First-principles data

A sheet of W2Se3S (+1.2% biaxial strain in its plane) was studied in PBEsol, where its electron effective mass m* equals 0.32 m0. Within BLYP, gamma-silicon nitride (Fd-3m) is found to have an electron effective mass m* of 0.39 m0. When Si3N4 (amorphous) is measured, the electron mass is 0.5 m_e (film, approximate value). ordered In0.5Ga0.5S0.5Se0.5 (R3m) was studied in PBE+D3(BJ), where its electron effective mass m* equals 0.12 m0. Ba2ZrSnO6 (P4/mmm) was studied in WC, where its electron effective mass m* equals 0.31 m0. BiAlO3 (R32) was studied in optB86b-vdW, where its electron effective mass m* equals 0.59 m0. Within LDA, As1 O4 Ta1 (Cmmm) (external pressure of 1.5 GPa) is found to have an electron effective mass m* of 0.31 m0. cubic perovskite yttrium orthoaluminate was studied in AM05, where its electron effective mass m* equals 0.44 m0. Within PBE, Al2 La1 O6 Sc1 (P-3m1) is found to have an electron effective mass m* of 0.41 m0. Within SCAN, ordered BaHf0.5Zr0.5O3 (P4/mmm) (-2.4% biaxial strain parallel to (110)) is found to have an electron effective mass m* of 0.49 m0. Within PBE, In3ScAl2N6 (P31m) (-2.4% uniaxial strain along [11-20]) is found to have an electron effective mass m* of 0.19 m0. Hf1 Lu1 N1 O2 (Pmma) was studied in r2SCAN, where its electron effective mass m* equals 0.45 m0. Ca2ScAsO6 (I4/m) was studied in PBEsol, where its electron effective mass m* equals 0.59 m0.